Simulation summary

tetragonal Ga₂CuAsTe₂ (space group I4̄m2); HSE06; HSE06 hole complexity factor 0.7; hole mass m_h along the lowest-mass direction with the HSE06 hybrid functional 0.31 m₀; HSE06 hole effective mass along the heaviest direction 0.50 m₀; smallest HSE06 direct gap between the top two valence bands near the band edge 0.11 eV; assured hole Fermi surface complexity factor (HSE06) 0.7; assured HSE06 hole DOS effective mass 0.28 m₀
triclinic MnCd₃Hg₈Te₁₂ (space group P1), (101) face; r2SCAN+rVV10; surface energy per unit area 0.3 J/m^2
Fe3Sn (space group P63/mmc); PBEsol; enthalpy of formation 0.1 eV atom⁻¹
monoclinic Ni₃Cu₃Li₄Te₂O₁₆ (space group Cm), (110) face; r2SCAN; surface energy per unit area 0.8 J/m^2
triclinic WTbO₄Br (space group P1̄); r2SCAN (remark: 4f moments left out); net magnetic moment μ 0.0 μB/atom
hexagonal Ga₇Pd₁₂Sr₂ (space group P6̄), neutral gallium vacancy defect (v(Ga)), under gallium-rich conditions; r2SCAN; defect formation enthalpy ΔH_f 1.8 eV
orthorhombic ScNdO₃ (space group Pnma); r2SCAN+rVV10 (remark: 4f moments left out); net magnetic moment μ 0.0 μB/atom
NaLu(SO4)2 (space group I-4); r2SCAN; static relative permittivity ε_r screening a point charge 10.8
orthorhombic AlRh₅Ti₂ (space group Pbam); PBEsol; net magnetic moment μ 0.0 μB/atom
monoclinic CdMg₂Se₃ (space group Cc); a fit to the RPA's screening (on r2SCAN's bands); range-separation parameter μ 1.15 Å⁻¹
Sr24Ca7SnO32 (space group R3m); PBE0; theoretical electronic band gap 4.2 eV
cubic Cu₄MgNd (space group F4̄3m), (100) face; r2SCAN; workfunction 3.8 eV
Y4Mg3Rh2 (space group P2/m); r2SCAN; K_0 51 GPa
Tl2Ti2O7 (space group Fd-3m); r2SCAN; net magnetic moment μ 0.0 μB/atom
NiPt7N16 (space group R-3); r2SCAN; ρ_calc 12.45 g cm⁻³; decomposition energy ΔE_d (compound minus competing phases) 375 meV/atom; cohesive energy 4.70 eV atom⁻¹
CdCrO4 (space group I41/a); r2SCAN; enthalpy of formation -1.7 eV atom⁻¹
trigonal Cd₃PCl₃ (space group P3̄m1); derived from a search for surface states (r2SCAN+rVV10) (remark: may differ on a face or cut of like energy); surface-to-bulk band gap ratio (semilocal DFT) 68 %
trigonal Zn₇BaO₈ (space group P3m1), (112̄0) face; r2SCAN; surface energy per unit area 0.3 J/m^2
Fe5Si2B (space group I4/mcm); r2SCAN; enthalpy of formation -0.2 eV atom⁻¹
triclinic Fe₄Y₃HoGe₈O₂₈ (space group P1), lithium interstitial (Liᵢ); r2SCAN+U (remark: 4f moments left out); binding energy of a single interstitial Li atom 1.60 eV; intercalation voltage for one added Li atom 1.60 V; ΔV_rel(Li_i) 12.9 Å³; change in total magnetic moment of the cell on adding one Li atom 1 μB
cubic InCuPdHf (space group F4̄3m), (331) face; r2SCAN; surface energy per unit area 1.7 J/m^2
monoclinic InAg₃F₇ (space group Cm); r2SCAN+rVV10; G 14 GPa; Young's modulus E 39 GPa
RuSi4P4 (space group P1), (102) surface; r2SCAN (remark: may be polar); surface energy per unit area 1.5 J/m^2
tetragonal ZrPbO₃ (space group I4/m); HSEsol; theoretical minimum direct band gap 3.24 eV; ρ_calc 6.82 g cm⁻³; decomposition energy ΔE_d (compound minus competing phases) 111 meV/atom [measured: ZrPbO3 (Pbam): density = 8.3 g/cm³]